{"formula": "the reaction CH2OH* → HCHO* + H* on Hf/N-terminated HfN(100)", "xc": "harmonic transition-state theory on optB88-vdW//rev-vdW-DF2", "remark": "the same calculation in rev-vdW-DF2 missed its lab check on barriers; the program warned about an electronic state", "log10 of the forward rate constant in s⁻¹ (200 °C)": 6.1, "log10 of the forward rate constant in s⁻¹ (300 °C)": 7.2, "log10 of the forward rate constant in s⁻¹ (400 °C)": 7.9, "log10 of the backward rate constant in s⁻¹ (300 °C, per site at unit coverages)": -2.6}